Simulation summary

- cubic CsSrCl₃ in Pm-3m, cubic: the RPA on the bulk modulus (on r2SCAN's orbitals) B_RPA 24.6 GPa
- As2 Ni4 Sc1 in P4₂/mnm, tetragonal, double counting: fixed, bands: r2scan, kelvin: 600: r2SCAN+DMFT at 600 K with a fixed double counting, paramagnetic E_g (DMFT, paramagnetic) 0.0 eV, DMFT mass enhancement 1.36, Sommerfeld parameter γ per f.u. in dynamical mean-field theory (DMFT) 13.6 mJ/(mol K²), largest dynamically screened local magnetic moment along a single axis in the paramagnetic phase (DMFT) 0.07 μB, maximum DMFT instantaneous local moment √⟨m_z²⟩ 0.98 μB